{"formula": "Mn3Co", "sg": "I4/mmm", "xc": "MACE-MPA-0 (machine-learned potential)", "Voigt–Reuss–Hill shear modulus [GPa]": 101.9, "Young's modulus (Voigt–Reuss–Hill average) [GPa]": 247.1, "elastic stiffness c11 [GPa]": 221.8, "elastic stiffness c12 [GPa]": 111.9, "elastic stiffness c13 [GPa]": 103.0, "elastic stiffness c33 [GPa]": 211.8}
{"formula": "MgAlFe2Ni4C2", "sg": "I4/mmm", "xc": "SevenNet-l3i5 (machine-learned potential)", "Voigt–Reuss–Hill shear modulus [GPa]": 64.46, "Young's modulus (Voigt–Reuss–Hill average) [GPa]": 172.7, "frequency of the highest optical mode at Γ in the computed cell [cm^-1]": 671.0, "ΔE_mix vs. P4/mmm MgFeNi2C and P4/mmm AlFeNi2C [meV per atom]": -0.486, "VRH Poisson's ratio": 0.340, "polycrystalline longitudinal elastic wave velocity vl [km s⁻¹]": 6.463}
{"formula": "YAgS2", "sg": "P-421m", "xc": "SevenNet-0 (machine-learned potential)", "Voigt–Reuss–Hill shear modulus [GPa]": 25.18, "Young's modulus (Voigt–Reuss–Hill average) [GPa]": 66.45, "elastic stiffness c11 [GPa]": 89.98, "elastic stiffness c12 [GPa]": 50.87, "elastic stiffness c13 [GPa]": 46.09, "elastic stiffness c33 [GPa]": 87.53}
{"formula": "Sr2CuAsO", "sg": "P2_1/m", "xc": "MACE-MPA-0 (machine-learned potential)", "Voigt–Reuss–Hill shear modulus [GPa]": 32.06, "Young's modulus (Voigt–Reuss–Hill average) [GPa]": 80.40, "frequency of the highest optical mode at Γ in the computed cell [cm^-1]": 411.6, "VRH Poisson's ratio": 0.254, "polycrystalline longitudinal elastic wave velocity vl [km s⁻¹]": 4.377, "polycrystalline shear wave velocity [km s⁻¹]": 2.514}